HSE06 on r2SCAN geometries run on low-density a-InGaZnO4 (ρ = 4.75 g/cm³), Zn atom (bonded to 4 O at 1.89 to 2.05 Å) (the higher in coupling of 2 such), pristine structure from quench run 5 (remark: such values missed their lab check; a learned potential made the glass) finished: quadrupole coupling C_Q of ⁶⁷Zn = 23.9 MHz